wurtzite AlN with Y on 8.33% of the cation sites, with the dopants confined to every second basal plane, stress-free, Al44Y4N48 cell, single domain
functional: LDA
remark: the same calculation in r2SCAN+rVV10 missed its lab check
piezoelectric constant d33: 7.7 pm/V
piezoelectric constant d31: -3.2 pm/V
piezoelectric constant d15: -4.0 pm/V
piezoelectric constant d33,f of a clamped film (along c): 5.36 pm/V

sinoite (N2OSi2), fluorine-vacancy pair (F_O–V_Si), charge -1, spin 1, about C1 symmetry, nucleus: Si with 1 O at 1.62 Å and 3 N at 1.69 to 1.74 Å, 3.41 Å from the atom with the most spin
functional: HSE06
net spin on the atom (in its Voronoi cell): 0.004 electrons
net s spin on the atom (in its PAW sphere): -0.004 electrons
net p spin on the atom (in its PAW sphere): -0.006 electrons
net d spin on the atom (in its PAW sphere): 0.008 electrons

F segregant at the Σ3 (112)[1-10] STGB in bcc W, replacing W at the most compressed boundary site, coverage of one solute atom per 0.74 nm²
functional: r2SCAN
remark: this method missed its lab check
segregation energy from a substitutional site in bulk W (negative if bound): -0.52 eV

α-cristobalite SiO2(101) surface with 4.9 single silanol groups per nm², band of the skeletal bend at CH bonded to two C and Hf (the lower in wavenumber of 2 such; 2 modes per cell) at the reacting site before the step O-Hf(C5H5)(NMe2)2* → O-HfH(C5H5)(NMe2)* + MeN=CH2 (earlier: HfCp(NMe2)3 binds at O-H and loses NMe2 as HNMe2), cell covering 1.6 square nanometres
functional: PBEsol
remark: not checked against measurements; rough, from few k-points
infrared intensity (per cell, summed over both in-plane directions): 1.0 km/mol